Calculated properties

We ran r²SCAN+rVV10 on melt-quenched amorphous (ZrO2)0.51(PbO)0.49 (remark: a learned potential made the glass; this method failed its lab check; its conductivities tend to be low) and found that its Allen-Feldman thermal conductivity (100 K) is 0.262 W/(m K), its Allen-Feldman thermal conductivity (150 K) is 0.363 W/(m K), its Allen-Feldman thermal conductivity (200 K) is 0.436 W/(m K), its Allen-Feldman thermal conductivity (250 K) is 0.487 W/(m K), its Allen-Feldman thermal conductivity (400 K) is 0.564 W/(m K) and its Allen-Feldman thermal conductivity (500 K) is 0.587 W/(m K).